Crystal  Space group  Method  Enthalpy of formation [eV/atom]
Cd3Hg3S2Se4  P3m1, no. 156  r²SCAN  -0.5